Calculated properties

crystal, symmetry, theory, result
VCs3Cl6, P2_1/c, r²SCAN+U+rVV10, V_zz(V) 7.44 ×10²¹ V/m²; electric field gradient asymmetry η at the vanadium nucleus 0.16; magnitude of C_Q(V) 9.35 MHz; highest-frequency V NQR line 2.00 MHz
SnY2Se, R-3m, r²SCAN+rVV10, V_zz(Y) 0.77 ×10²¹ V/m²; electric field gradient asymmetry η at the yttrium nucleus 0.00; V_zz(Sn) -2.79 ×10²¹ V/m²; electric field gradient asymmetry η at the tin nucleus 0.00; V_zz(Se) -4.42 ×10²¹ V/m²; electric field gradient asymmetry η at the selenium nucleus 0.00